{"formula": "hydroxylated hexagonal La₂O₃(0001) at a coverage of 10.0 OH per nm²", "case": "reaction O-H* + O-AlEt2* → (O)2AlEt* + C2H6 (later ligand exchange; following O-H* + AlEt3 → O-AlEt2* + C2H6; the grafted Al is bonded to one O and one OH of the surface), slab model with a 1.20 nm² lateral cell", "xc": "r2SCAN+rVV10", "remark": "other bonds change too", "ZPVE correction to the activation barrier [eV]": -0.10}